Simulation summary

Calculations on the reaction [C5H7O2]* + Mo(NMe2)4 → NMe2* + [C5H7O2]Mo(NMe2)3 (Mo(NMe2)4 = tetrakis(dimethylamido)molybdenum) at a full inhibitor layer of acetylacetone (enol) (bound by Hacac + NH2* → C5H7O2* + NH3; 3.4 per nm²) on a-Si$_3$N$_4$ slab terminated by NH$_2$ (4.3 nm⁻²) and NH (4.3 nm⁻²) (1.16 nm² slab cell, gas phase at 10 Pa) with transition-state theory on optB88-vdW//r²SCAN+rVV10 (remark: not checked against measurements; from a constrained structure, not a true saddle; its edge-sharing tetrahedra may be unusually reactive; one patch of a glass that a learned potential made; the slab has a lower form; with estimated vibrations) yield a Arrhenius activation energy of the reaction from the adsorbed state (250 °C) of 5.54 eV, a log10 of the rate constant of the reaction from the adsorbed state in s⁻¹ (250 °C) of -40.3 and a log10 of the reaction probability per collision (250 °C) of -49.2.

Calculations on an O vacancy near the interface of amorphous SiO2 on amorphous InGaZnO4 (2.2 Å into the amorphous InGaZnO4 from interface 1, total charge 0, reaction: the O vacancy + H2 → 2 H on its cations) with HSE06 + transition-state theory with a kT/h prefactor (remark: one path at one site in one model; may include a change elsewhere in the stack; not checked against measurements) yield a log10 of the zero-point-corrected forward rate per second (at 125 °C) of 5.0, a log10 of the zero-point-corrected forward rate per second (at 400 °C) of 8.4, a log10 of the zero-point-corrected reverse rate per second (at 125 °C) of 4.0 and a log10 of the zero-point-corrected reverse rate per second (at 400 °C) of 7.9.

With r²SCAN-D4//ωB97X-D3(BJ), we obtain for the gas-phase ion-pair formation e⁻ + SnCl(OMe) → Sn(OMe)⁺ + Cl⁻ + e⁻ (remark: not checked against measurements) a thermochemical threshold energy at 0 K of 7.12 eV.

With PBEsol + Boltzmann transport with a constant mean free path, we obtain for koutekite (Cu$_5$As$_2$) (geometry optimized at the r²SCAN level, axis convention c < a < b) (remark: the same calculation in r2SCAN missed its lab check) an apparent carrier density from the size of the mean Hall coefficient at 295 K of 5.53 ×10²² cm⁻³ and a Hall mobility at 295 K per nm of mean free path of 0.848 cm²/(V s).

Calculations on the removal of one surface atom as SiCl2(g) on HCl-covered Si(100), 5.1 molecules/nm² adsorbed on the clean p(2×2) buckled-dimer reconstruction (cell area 1.18 nm²) with RPBE//r²SCAN+rVV10 (remark: not checked against measurements; a rebuilt layer, which a real surface needn't reach; an upper bound) yield a removal energy (at the easiest site found, with any ligands taken from the surface) of 2.09 eV.

With ωB97M-V//ωB97X-D3(BJ), we obtain for gaseous SCl (name: sulfur monochloride) an adiabatic ionization energy of 9.58 eV and an adiabatic electron affinity of 2.48 eV.

With RPBE on r²SCAN geometries, we obtain for Zn migration by the vacancy mechanism in HfN (Fm-3m) (on N's site, paired with a vacancy of N) (remark: not checked against measurements) a solute-vacancy binding energy (positive if they attract) of 0.21 eV.

With transition-state theory on rev-vdW-DF2//r²SCAN+rVV10, we obtain for the reaction Hf(NMe2)4 → C8H23HfN4* + H* (by C-H scission; Hf(NMe2)4 = tetrakis(dimethylamido)hafnium) at a full inhibitor layer of CF3COOH (bound by CF3COOH → C2OF3* + O* + ½ H2; 3.4 per nm²) on clean tungsten (110) surface (1.48 nm² slab cell, gas phase at 10 Pa) (remark: not checked against measurements; a product has no bond to the surface, and might desorb; from a constrained structure, not a true saddle; with estimated vibrations) a log10 of the reverse rate constant in s⁻¹ (250 °C) of 9.3.

Calculations on the reaction Ru(C6H6)(tmm)(g) + 4 NH3(g) → Ru(s) + C6H6(g) + 4 HCN(g) + 7 H2(g) (tmm: trimethylenemethane) with CCSD(T) with measured sublimation enthalpies yield a reaction enthalpy at 298 K of 5.30 eV.

With ωB97M(2)//PBE0-D3(BJ), we obtain for the gas-phase reaction InH2(NMe2) → InH3 + MeN=CH2 (remark: not checked against measurements) an activation enthalpy at 298 K (one step) of 145.4 kJ/mol.

Calculations on gaseous La(NH2)2⁻ (singlet, anion of: diamidolanthanum) with ωB97X-D3(BJ) yield a zero-point energy of 1.257 eV, a lowest harmonic wavenumber of 88 cm-1 and a highest harmonic wavenumber of 3594 cm-1.

Calculations on a free-standing 0.59 nm diameter [0001] nanowire of MoP (P-6m2) (6 atoms per repeat, as Mo3P3) with PBEsol on rescaled r²SCAN geometries yield a density of states at the Fermi level of 0.144 states/(eV atom).

With r2SCAN meta-GGA, we obtain for a N–Si defect pair (NGe–SiGe) in diamond-cubic Ge (N↑ − N↓ equivalent to 0 μB at q = +1 and 1 μB at q = 0) (remark: one charge would lose its carrier to a band; such energies were too low in their lab check) a vertical emission energy if radiative (electron capture at charge +1) of 0.38 eV and a vertical photoionization energy (hole release from charge +1) of 0.06 eV.

With ωB97M-V//ωB97X-D3(BJ), we obtain for F⁻ formation from gaseous C$_3$F$_6$ by electron-induced ion-pair dissociation, leaving CF$_2$CFCF$_2$⁺ (parent molecule: hexafluoropropene) (remark: not checked against measurements) a thermochemical threshold energy at 0 K of 9.45 eV.

With LAK on r²SCAN geometries, we obtain for an O atom (bonded to 3 In and 1 Zn; 3.79 Å from the defect) at interstitial H (charge +1; as a hydroxyl; nearest metals Zn at 2.4 Å, In at 2.5 Å, Zn at 2.6 Å, In at 2.6 Å and In at 2.7 Å) in amorphous In-Zn-O with In:Zn = 1:1 (remark: such values missed their lab check; a learned potential made the glass) a quadrupole coupling C_Q of ¹⁷O of 1.98 MHz.

With PBEsol + transition-state theory with r²SCAN vibrations, we obtain for Si surface vacancy on C49 TiSi$_2$(010) (Si-terminated) (lowest-energy termination, no surface reconstruction) (remark: the same calculation in r2SCAN missed its lab check on pure metals' adatoms; this ideal face wouldn't be stable in equilibrium) a log10 of the defect's own diffusion coefficient in cm²/s at 300 °C (across [100]) of -6.8, a log10 of the surface mass-transport diffusivity δD in cm³/s at 100 °C (across [100], stoichiometric crystal) of -28.7, a log10 of the surface mass-transport diffusivity δD in cm³/s at 300 °C (across [100], stoichiometric crystal) of -22.9 and a log10 of the surface mass-transport diffusivity δD in cm³/s at 400 °C (across [100], stoichiometric crystal) of -21.2.

With scalar-relativistic r²SCAN, we obtain for the isolated neutral Mn–Rb diatomic system (in the lowest electronic state located) an energy of the next electron configuration found above the lowest (3.25 Å apart) of 0.07 eV and an energy of the next electron configuration found above the lowest (3.5 Å apart) of 0.27 eV.

Calculations on a rearranged form of bare β-Ga2O3(010), after replacing 2.9 O per nm² by S (1.37 nm² cell) with r²SCAN+rVV10 yield a mean Bader charge (added S bonded to 2 Ga) of -0.87 e and a mean S-Ga bond length (added S bonded to 2 Ga) of 2.220 Å.

Calculations on the reaction CH3S* + H2 → MeSH + H* at a full inhibitor layer of methanethiol (bound by MeSH + OH* → CH3S* + H2O; 4.5 per nm²) on a-Al$_2$O$_3$ (7.2 OH/nm²) (supercell area of 1.11 nm²) with ωB97M-V//r²SCAN+rVV10 (remark: r2SCAN+rVV10 missed its lab check on layers' densities and losses; one patch of a glass that a learned potential made; the slab has a lower form) yield an activation barrier (from the adsorbed state) of 1.82 eV, a transition-state energy (relative to the separated reactants) of 1.70 eV, a reaction energy (from the separated reactants to the adsorbed products) of 0.58 eV, a reaction energy (from the separated reactants to the separated products) of 1.20 eV and a desorption energy of the gaseous product of 0.62 eV.

With ωB97M-V//ωB97X-D3(BJ), we obtain for dissociative ionization of gaseous Ge(NH$_2$)$_3$ to Ge(NH$_2$)$_2$⁺ + NH$_2$ + 2e⁻ by electron impact (remark: not checked against measurements) a thermochemical threshold energy at 0 K of 10.08 eV.

With ωB97M-V/SMD//B3LYP-D4 with no outer waters, we obtain for the aqueous conversion of [Cu(CH3O3S)(H2O)5]⁺ (octahedral, doublet, ligand bound by 1 sulfuryl O) to [Cu(CH3O3S)(H2O)3]⁺ (square planar, doublet, ligand bound by 1 sulfuryl O) (balanced by liquid water; ligand, in any protonation state: methanesulfonate) (remark: not checked against measurements) a standard Gibbs energy change at 25 °C of 22.0 kJ/mol.

Calculations on substitutional F at the O site in amorphous InGaZnO$_4$ quenched at 270 K/ps (charge +1, as a fluoride ion, with F bonded to Zn at 1.95 Å, Zn at 2.15 Å, In at 2.18 Å, In at 2.44 Å) with r2SCAN meta-GGA (remark: a learned potential made the glass) yield a highest harmonic wavenumber of the defect's atoms, with the host held of 435 cm-1 and a Bader charge of that F of -0.79 e.

With r2SCAN meta-GGA, we obtain for an O atom (of a hydroxyl; neighbours In at 2.13 Å (which has 5 O), In at 2.13 Å (6 O), In at 2.53 Å (3 O); H at 1.005 Å; 1.0 Å from the defect) at interstitial H (charge -1; as a hydroxyl; nearest metals In at 2.6 Å, In at 2.6 Å, Ga at 2.6 Å, In at 3.0 Å and In at 3.1 Å) in amorphous oxide with a metal composition of In:Ga:Zn = 2:1:1 (remark: not checked against measurements; a learned potential made the glass; it may ionize in a larger cell; metals trap two of the electrons, and in HSE06 such forms are almost never as stable as charge +1; includes a lasting rearrangement of the glass; without the cell's charged background, about 0.2 eV higher per unit of positive charge; with the core hole its sign may differ) an initial-state O 1s binding-energy shift (relative to its element's mean in the defect-free film) of 0.79 eV and an initial-state O 1s binding-energy shift (relative to the same atom without the defect) of 1.14 eV.

Calculations on wurtzite AlN with Y on 16.7% of the cation sites ((0001) film at +3% biaxial strain, one quasi-random Al40Y8N48 cell) with r²SCAN+rVV10 yield a density of 3.606 g/cm³, an effective polar phonon frequency (perpendicular to c) of 558 cm-1 and an effective polar phonon frequency (along c) of 491 cm-1.